Simulation summary

SnPtS2Se2 (space group C2/m), ultrathin sheet, 2L by DFT-LDA => cleavage energy 0.28 J/m^2
HfZr2S6 (space group R-3), ultrathin sheet, 2L by HSE06+D3 => cleavage energy 0.25 J/m^2
MgSn2O3 (space group Pmmn), ultrathin sheet, 2L by PET-OMAD-S+D3(BJ) (machine-learned potential) => cleavage energy 0.72 J/m^2
ZrTiSnS6 (space group R3), sheet, 1 layer by rVV10 => cleavage energy 0.36 J/m^2
CuBiSeTe (space group R-3m), ultrathin sheet, 2L by HSE06+D3 => cleavage energy 0.22 J/m^2
NiO2 (space group P6_3mc), ultrathin sheet, 4L by rVV10 => cleavage energy 0.47 J/m^2
ZrSSe (space group P2/m), ultrathin sheet, 2L by HSE06+D3 => cleavage energy 0.26 J/m^2
TeSe2 (space group R-3m), ultrathin sheet, 3L by r2SCAN+D3(BJ) => cleavage energy 0.36 J/m^2
MgSc2Br6 (space group C2/m), ultrathin sheet, 1L nanosheet by rVV10 => cleavage energy 0.27 J/m^2
Bi2Sb2Se3Te3 (space group P2/m), ultrathin sheet, 2L by r2SCAN+D3(BJ) => cleavage energy 0.34 J/m^2
BiSbSeTe2 (space group Cm), sheet, 1 layer by rVV10 => cleavage energy 0.42 J/m^2
PtSSe (space group C2/m), ultrathin sheet, 3L by rVV10 => cleavage energy 0.52 J/m^2